Computed values

1. Cu adatom on a freestanding 1T-phase SnS2 monolayer: rev-vdW-DF2 (remark: the adatom has sunk in, nearly as a split interstitial; such values missed their lab check) transition level ε(+/0) measured from the VBM 0.85 eV, transition level ε(+/0) measured down from the CBM 0.63 eV, ε(+1/0) vs. vacuum -6.10 eV
2. amorphous oxide with a metal composition of In:Ga:Zn = 4:1:1, In atom (bonded to 6 O; 3.54 Å from the defect) at interstitial H (charge -1; as H on metal; nearest metals Ga at 1.6 Å, In at 2.0 Å, In at 3.1 Å, In at 3.3 Å and In at 3.4 Å): LAK on r2SCAN geometries (remark: such values missed their lab check, which had only other elements; a learned potential made the glass; usually not the lowest form at this charge; includes a lasting rearrangement of the glass) nuclear quadrupole interaction constant C_Q(¹¹⁵In) 105 MHz